Computed values

formula; space group; method; remark; E_f [eV/atom]
ZrCdNAs; R-3m; HSE06; doubtful: it includes the strain energy of another functional's geometry; -0.8
sodium thallium cadmium sulfide (NaTlCdS2); C2/m; PET-OMAD-S+D3(BJ) (machine-learned potential); -; -0.7
NaLuPo2; R-3m; MS0; -; -1.0
Mg2AgAu4 intermetallic; I4/mmm; optB86b-vdW; -; -0.3